{"formula": "PdV5", "sg": "Cmmm, No. 65", "case": "-2.25% uniaxial strain along [001]", "xc": "MS-B86bl", "mean atomic volume [Å³/atom]": 13}
{"formula": "Hg2Zn2SeS3", "sg": "P1, No. 1", "xc": "HSE", "mean atomic volume [Å³/atom]": 24}
{"formula": "Zr2N", "sg": "I41/amd, No. 141", "case": "+4.5% biaxial strain in the (001) plane", "xc": "r²SCAN", "mean atomic volume [Å³/atom]": 17}
{"formula": "ordered InP0.8Sb0.2", "sg": "I-4m2, No. 119", "case": "-2% biaxial strain in the (001) plane", "xc": "GGA-PBEsol", "mean atomic volume [Å³/atom]": 27}